Crystal  Space group  Case  Theory  Remark  Result
V2Ti2C3N  R-3m, rhombohedral  -  hybrid DFT (HSE06)  -  calculated VBM–CBM gap 0.00 eV
RuMoWV  F-43m, cubic  -  DFT-PBEsol  -  density of states within about 0.2 eV of the Fermi energy 0.943 states/eV per atom; average electron speed at the Fermi level 3.497 10⁵ m/s; isotropic shear modulus μ (Hill approximation) 118.8 GPa; Hill Young's modulus E_H 313.2 GPa; single-crystal elastic constant C11 453.0 GPa; single-crystal elastic constant C12 203.5 GPa
InGa4BAs6  P-4m2  neutral As vacancy (next to 4 Ga), 24-atom cell, from the pure elements  DFT (r2SCAN)  -  defect formation energy 3.37 eV
NaLiTa2S4  P-3m1  (11-20) surface, 8.3 Å film  DFT (r2SCAN)  -  mean distance to the closest neighbouring atom 2.474 Å; film thickness t from the outermost nuclear positions 7.494 Å; shortest interatomic distance 2.343 Å
GaPd6Cr  P4/mmm, tetragonal  Pt(Pd) (next to 4 Cr and 8 Pd), 1 in 24  hybrid DFT (HSE06)  doubtful: the cell isn't fully relaxed  density of states within about 0.4 eV of the Fermi energy 0.573 states/eV per atom; spin polarization ratio near the Fermi energy 30.88 %; cell spin magnetic moment 11.1 μB; largest local spin magnetic moment μ_spin 3.604 μB
Zr8N3O2(110) surface  C2/m, monoclinic  11.0 Å film  hybrid DFT (HSE06)  -  calculated VBM–CBM gap 0.00 eV
Sn2VTa5  P-4m2, tetragonal  -  TM  -  density of states within about 0.4 eV of the Fermi energy 1.065 states/eV per atom
Ti2V2Si3  C2/m  -  DFT (r2SCAN)  -  density of states within about 0.4 eV of the Fermi energy 0.591 states/eV per atom